Al₂O₃/Al₀.₂₅Ga₀.₇₅N(0001) interface, N atom (bonded to 2 Al at 1.93 to 2.10 Å and 2 Ga at 1.93 to 1.96 Å; 3.2 Å from the defect's centre; 0.8 Å into the Al0.25Ga0.75N from the interface at the N face (000-1) of Al0.25Ga0.75N) at an N dangling bond (backed by three Al) (charge -1; 1.3 Å into the Al0.25Ga0.75N from the interface at the N face (000-1) of Al0.25Ga0.75N) in a stack
functional: PBEsol ΔSCF on HSE06 geometries
remark: atoms' shifts narrowly missed their lab check; one small model of the interface; the glass has partly ordered
core-level N 1s binding-energy shift (relative to the mean line inside the Al0.25Ga0.75N without the defect): -0.67 eV
initial-state part of the N 1s shift (relative to the mean line inside the Al0.25Ga0.75N without the defect): -0.72 eV
final-state (screening) part of the N 1s shift (relative to the mean line inside the Al0.25Ga0.75N without the defect): 0.05 eV

clean (001)-oriented monoclinic HfO₂ surface, N atom (in C10H30N5Ta; bonded to 2 C and Ta; one of 3 alike) of reacted Ta(NMe2)5 (split into C8H24N4Ta (on Hf and O) and C2H6N (on Hf)), surface coverage 0.95 nm⁻²
functional: HSE06 ΔSCF on r2SCAN+rVV10 geometries
remark: not checked against measurements; the surface is metastable, as it has a lower form; includes a rearrangement of the slab; other products may be lower
core-level N 1s binding-energy shift (relative to N bonded to 2 C and Ta in gaseous Ta(NMe2)5, a mean over 5 such atoms): 0.48 eV